DFT results

Ti<sub>5</sub>Si<sub>2</sub>Bi<sub>2</sub> in #64 | r2SCAN | D(E<sub>F</sub>) 0.75 per eV per atom
Y(NH<sub>3</sub>)<sub>5</sub>(BH<sub>4</sub>)<sub>3</sub> in #173 | r2SCAN+rVV10 | m<sub>h</sub>* (ab plane) 1.6 m_e | hole mass parallel to the c-axis 23 m_e
Li<sub>8</sub>La<sub>7</sub>Ge<sub>10</sub> (lithium lanthanum germanide) in #65 | r2SCAN | ω<sub>p</sub> 1.72 eV | v<sub>F</sub>,rms 3.73 ×10⁵ m/s | figure of merit ρ<sub>0λ</sub> 66.3 ×10⁻¹⁶ Ω m² | minimum plasma energy ħω_p 0.99 eV | maximum Drude plasma frequency 2.26 eV | resistivity–mean free path product along the best axis 40.8 ×10⁻¹⁶ Ω m²
La<sub>3</sub>Au<sub>2</sub>N (lanthanum gold nitride) in #63 | r2SCAN | unscreened Drude plasma frequency ħω_p 2.60 eV | lowest principal unscreened plasma frequency 1.46 eV | lowest-energy plasmon 11.64 eV | plasmonic quality factor −ε<sub>1</sub>/ε<sub>2</sub> at 633 nm 0.42 | solar absorptance of an opaque sample 47 % | luminous transmittance of a 10 nm thick film 52 %